When a Ti interstitial in m-HfO2 (total spin moment of 0 μB in the 0 charge state and 1 μB in the -1 charge state) is calculated with DD-r2SCAN (remark: the spin is unsure; a lower electronic state was found; such values missed their lab check), the optical ionization energy (vertical) for electron detrapping from charge -1 is 1.85 eV.